First-principles data

rhombohedral V2Ba3S8 in R-3m, hole carriers by r²SCAN with spin–orbit coupling => thermoelectric power at 600 K and a carrier density of 1e+18 cm⁻³ 658 uV/K, thermoelectric power at 600 K and a carrier density of 1e+19 cm⁻³ 461 uV/K, thermoelectric power at 600 K and a carrier density of 1e+20 cm⁻³ 274 uV/K, thermoelectric power at 600 K and a carrier density of 1e+21 cm⁻³ 131 uV/K
monoclinic Si2Te3S in Cm, mobile electrons by HSE06 with spin–orbit coupling => thermoelectric power at 600 K and a carrier density of 1e+18 cm⁻³ -506 uV/K, thermoelectric power at 600 K and a carrier density of 1e+19 cm⁻³ -310 uV/K, thermoelectric power at 600 K and a carrier density of 1e+20 cm⁻³ -135 uV/K
monoclinic MoCa2O5 in C2, mobile electrons by HSE06 with spin–orbit coupling (remark: The electrons are so heavy that they may hop rather than move in bands, which the calculation assumes) => thermoelectric power at 600 K and a carrier density of 1e+18 cm⁻³ -835 uV/K, thermoelectric power at 600 K and a carrier density of 1e+19 cm⁻³ -637 uV/K, thermoelectric power at 600 K and a carrier density of 1e+20 cm⁻³ -439 uV/K, thermoelectric power at 600 K and a carrier density of 1e+21 cm⁻³ -244 uV/K
Sr3SnTe4 in P4/mmm, holes by HSE06 with spin–orbit coupling => thermoelectric power at 600 K and a carrier density of 1e+18 cm⁻³ 483 uV/K, thermoelectric power at 600 K and a carrier density of 1e+19 cm⁻³ 286 uV/K, thermoelectric power at 600 K and a carrier density of 1e+20 cm⁻³ 110 uV/K, thermoelectric power at 600 K and a carrier density of 1e+21 cm⁻³ 71 uV/K
tetragonal TiSb2 in I4/mcm, hole carriers by r²SCAN with spin–orbit coupling (remark: The undoped crystal's own electrons and holes change the coefficient by 10 μV/K or more up to 10²¹ per cm³ at 300 K, up to 10²¹ at 600 K and up to 10²¹ at 900 K, and the second set's often at heavier doping and lower temperature too. Those values, of which some even have their sign reversed, hang on the overlap, and on giving electrons and holes the same relaxation time. HSE06 gives these bands no gap) => thermoelectric power at 600 K and a carrier density of 1e+18 cm⁻³ -27 uV/K, thermoelectric power at 600 K and a carrier density of 1e+19 cm⁻³ -26 uV/K, thermoelectric power at 600 K and a carrier density of 1e+20 cm⁻³ -21 uV/K, thermoelectric power at 600 K and a carrier density of 1e+21 cm⁻³ 49 uV/K
trigonal PdBiSbO6 in P-31c, hole carriers by r²SCAN with spin–orbit coupling (remark: The undoped crystal's own electrons and holes change the coefficient by 10 μV/K or more up to 10¹⁸ per cm³ at 900 K, and the second set's often at heavier doping and lower temperature too. Those values hang on the gap, and on giving electrons and holes the same relaxation time. r2SCAN usually makes a gap too narrow. HSE06 gives these bands a gap of 2.10 eV) => thermoelectric power at 600 K and a carrier density of 1e+18 cm⁻³ 753 uV/K, thermoelectric power at 600 K and a carrier density of 1e+19 cm⁻³ 554 uV/K, thermoelectric power at 600 K and a carrier density of 1e+20 cm⁻³ 356 uV/K, thermoelectric power at 600 K and a carrier density of 1e+21 cm⁻³ 156 uV/K
rhombohedral Al6C3N2 in R-3m, hole carriers by r²SCAN with spin–orbit coupling (remark: The undoped crystal's own electrons and holes change the coefficient by 10 μV/K or more up to 10²⁰ per cm³ at 300 K, up to 10²¹ at 600 K and up to 10²¹ at 900 K, and the second set's often at heavier doping and lower temperature too. Those values, of which some even have their sign reversed, hang on the gap, and on giving electrons and holes the same relaxation time. r2SCAN can close a real gap. HSE06 gives these bands a gap of 0.40 eV) => thermoelectric power at 600 K and a carrier density of 1e+18 cm⁻³ -80 uV/K, thermoelectric power at 600 K and a carrier density of 1e+19 cm⁻³ -79 uV/K, thermoelectric power at 600 K and a carrier density of 1e+20 cm⁻³ -58 uV/K, thermoelectric power at 600 K and a carrier density of 1e+21 cm⁻³ 82 uV/K
orthorhombic AuKS in Cmcm, hole carriers by r²SCAN with spin–orbit coupling => thermoelectric power at 600 K and a carrier density of 1e+18 cm⁻³ 687 uV/K, thermoelectric power at 600 K and a carrier density of 1e+19 cm⁻³ 489 uV/K, thermoelectric power at 600 K and a carrier density of 1e+20 cm⁻³ 300 uV/K, thermoelectric power at 600 K and a carrier density of 1e+21 cm⁻³ 142 uV/K
rhombohedral KZn2BO3Cl2 in R32, hole carriers by HSE06 with spin–orbit coupling => thermoelectric power at 600 K and a carrier density of 1e+18 cm⁻³ 735 uV/K, thermoelectric power at 600 K and a carrier density of 1e+19 cm⁻³ 536 uV/K, thermoelectric power at 600 K and a carrier density of 1e+20 cm⁻³ 338 uV/K, thermoelectric power at 600 K and a carrier density of 1e+21 cm⁻³ 142 uV/K
Rb2SnO2 in P212121, electrons by r²SCAN with spin–orbit coupling => thermoelectric power at 600 K and a carrier density of 1e+18 cm⁻³ -682 uV/K, thermoelectric power at 600 K and a carrier density of 1e+19 cm⁻³ -485 uV/K, thermoelectric power at 600 K and a carrier density of 1e+20 cm⁻³ -292 uV/K, thermoelectric power at 600 K and a carrier density of 1e+21 cm⁻³ -115 uV/K
Y6WO12 in R-3, electrons by HSE06 with spin–orbit coupling (remark: The electrons are so heavy that they may hop rather than move in bands, which the calculation assumes) => thermoelectric power at 600 K and a carrier density of 1e+18 cm⁻³ -772 uV/K, thermoelectric power at 600 K and a carrier density of 1e+19 cm⁻³ -573 uV/K, thermoelectric power at 600 K and a carrier density of 1e+20 cm⁻³ -374 uV/K, thermoelectric power at 600 K and a carrier density of 1e+21 cm⁻³ -169 uV/K
tetragonal BiCa2Ba2AsO in I4mm, mobile electrons by HSE06 with spin–orbit coupling => thermoelectric power at 600 K and a carrier density of 1e+18 cm⁻³ -332 uV/K, thermoelectric power at 600 K and a carrier density of 1e+19 cm⁻³ -228 uV/K, thermoelectric power at 600 K and a carrier density of 1e+20 cm⁻³ -88 uV/K
hexagonal Mo3TlTe3 in P63/m, mobile electrons by HSE06 with spin–orbit coupling => thermoelectric power at 600 K and a carrier density of 1e+18 cm⁻³ 8 uV/K, thermoelectric power at 600 K and a carrier density of 1e+19 cm⁻³ 7 uV/K, thermoelectric power at 600 K and a carrier density of 1e+20 cm⁻³ -4 uV/K, thermoelectric power at 600 K and a carrier density of 1e+21 cm⁻³ -27 uV/K
orthorhombic MgSrBaP2 in Cmc21, mobile electrons by r²SCAN with spin–orbit coupling => thermoelectric power at 600 K and a carrier density of 1e+18 cm⁻³ -557 uV/K, thermoelectric power at 600 K and a carrier density of 1e+19 cm⁻³ -362 uV/K, thermoelectric power at 600 K and a carrier density of 1e+20 cm⁻³ -192 uV/K, thermoelectric power at 600 K and a carrier density of 1e+21 cm⁻³ -84 uV/K
monoclinic NpNa5O6 in C2/m, hole carriers by HSE06 with spin–orbit coupling (remark: The holes are so heavy that they may hop rather than move in bands, which the calculation assumes) => thermoelectric power at 600 K and a carrier density of 1e+18 cm⁻³ 853 uV/K, thermoelectric power at 600 K and a carrier density of 1e+19 cm⁻³ 654 uV/K, thermoelectric power at 600 K and a carrier density of 1e+20 cm⁻³ 456 uV/K, thermoelectric power at 600 K and a carrier density of 1e+21 cm⁻³ 255 uV/K
orthorhombic In2O3 in Pbca, mobile electrons by HSE06 with spin–orbit coupling => thermoelectric power at 600 K and a carrier density of 1e+18 cm⁻³ -379 uV/K, thermoelectric power at 600 K and a carrier density of 1e+19 cm⁻³ -191 uV/K, thermoelectric power at 600 K and a carrier density of 1e+20 cm⁻³ -60 uV/K
trigonal Al2SrGe2O8 in P-3, mobile electrons by HSE06 with spin–orbit coupling => thermoelectric power at 600 K and a carrier density of 1e+18 cm⁻³ -478 uV/K, thermoelectric power at 600 K and a carrier density of 1e+19 cm⁻³ -283 uV/K, thermoelectric power at 600 K and a carrier density of 1e+20 cm⁻³ -113 uV/K
orthorhombic SnTe in Pnma, hole carriers by HSE06 with spin–orbit coupling => thermoelectric power at 600 K and a carrier density of 1e+18 cm⁻³ 143 uV/K, thermoelectric power at 600 K and a carrier density of 1e+19 cm⁻³ 280 uV/K, thermoelectric power at 600 K and a carrier density of 1e+20 cm⁻³ 122 uV/K, thermoelectric power at 600 K and a carrier density of 1e+21 cm⁻³ 40 uV/K
ottemannite Sn2S3 in Pnma, mobile electrons by r²SCAN with spin–orbit coupling (remark: The undoped crystal's own electrons and holes change the coefficient by 10 μV/K or more up to 10¹⁹ per cm³ at 900 K, and the second set's often at heavier doping and lower temperature too. Those values hang on the gap, and on giving electrons and holes the same relaxation time. r2SCAN usually makes a gap too narrow. HSE06 gives these bands a gap of 1.24 eV) => thermoelectric power at 600 K and a carrier density of 1e+18 cm⁻³ -676 uV/K, thermoelectric power at 600 K and a carrier density of 1e+19 cm⁻³ -482 uV/K, thermoelectric power at 600 K and a carrier density of 1e+20 cm⁻³ -285 uV/K, thermoelectric power at 600 K and a carrier density of 1e+21 cm⁻³ -94 uV/K
tetragonal ThGeSe in I4/mmm, mobile electrons by r²SCAN with spin–orbit coupling (remark: The undoped crystal's own electrons and holes change the coefficient by 10 μV/K or more up to 10²¹ per cm³ at 300 K, up to 10²¹ at 600 K and up to 10²¹ at 900 K, and the second set's often at heavier doping and lower temperature too. Those values, of which some even have their sign reversed, hang on the overlap, and on giving electrons and holes the same relaxation time. r2SCAN can close a real gap) => thermoelectric power at 600 K and a carrier density of 1e+18 cm⁻³ 56 uV/K, thermoelectric power at 600 K and a carrier density of 1e+19 cm⁻³ 56 uV/K, thermoelectric power at 600 K and a carrier density of 1e+20 cm⁻³ 53 uV/K, thermoelectric power at 600 K and a carrier density of 1e+21 cm⁻³ -48 uV/K
stannite-type ZnCu2SiSe4, mobile electrons by HSE06 with spin–orbit coupling => thermoelectric power at 600 K and a carrier density of 1e+18 cm⁻³ -348 uV/K, thermoelectric power at 600 K and a carrier density of 1e+19 cm⁻³ -168 uV/K, thermoelectric power at 600 K and a carrier density of 1e+20 cm⁻³ -87 uV/K
orthorhombic VAlO4 in Cmcm, hole carriers by HSE06 with spin–orbit coupling => thermoelectric power at 600 K and a carrier density of 1e+18 cm⁻³ 693 uV/K, thermoelectric power at 600 K and a carrier density of 1e+19 cm⁻³ 495 uV/K, thermoelectric power at 600 K and a carrier density of 1e+20 cm⁻³ 302 uV/K, thermoelectric power at 600 K and a carrier density of 1e+21 cm⁻³ 138 uV/K
monoclinic Sr3P14 in P21/c, hole carriers by r²SCAN with spin–orbit coupling => thermoelectric power at 600 K and a carrier density of 1e+18 cm⁻³ 758 uV/K, thermoelectric power at 600 K and a carrier density of 1e+19 cm⁻³ 560 uV/K, thermoelectric power at 600 K and a carrier density of 1e+20 cm⁻³ 362 uV/K, thermoelectric power at 600 K and a carrier density of 1e+21 cm⁻³ 168 uV/K
brannerite-type V2MgO6, mobile electrons by HSE06 with spin–orbit coupling => thermoelectric power at 600 K and a carrier density of 1e+18 cm⁻³ -837 uV/K, thermoelectric power at 600 K and a carrier density of 1e+19 cm⁻³ -639 uV/K, thermoelectric power at 600 K and a carrier density of 1e+20 cm⁻³ -441 uV/K, thermoelectric power at 600 K and a carrier density of 1e+21 cm⁻³ -246 uV/K